First-principles data

missing N atom near the interface of an Al$_2$SiO$_5$ film on GaN(0001), 1.5-Å depth in GaN relative to interface 1, (0001) (Ga-polar) GaN face adjoining Al$_2$SiO$_5$, bonded to 4 Ga atoms
functional: HSE06
remark: one site in one model; a metastable level; this method missed its lab check
vertical trap level above E$_V$ of GaN, charge state 0 → -1: 3.70 eV
lattice relaxation energy following the vertical 0 → -1 transition: 0.94 eV
vertical trap level above E$_V$ of GaN, charge state -1 → 0: 1.86 eV
lattice relaxation energy following the vertical -1 → 0 transition: 0.91 eV
mass-weighted displacement ΔQ between charge states 0 and -1: 3.7 amu^½ Å